Computed values

Within r2SCAN meta-GGA, Zr8Tc (R-3) (spin-orbit: if heavy) is found to have an ω_log (r2SCAN, with any SOC correction) of 5.6 meV, a r2SCAN London penetration depth λL in the clean limit, including any SOC correction of 102 nm, a ξ_clean of 9 nm, a spread of the SC gap Δ(k) over the FS (r2SCAN, incl. any SOC correction) of 21 % and a λ⟨ω²⟩ (r2SCAN, with any SOC correction) of 208 meV².
Na₂VO₃ (Cmc2₁) was studied in r2SCAN+U, where its bulk modulus B0 equals 75 GPa.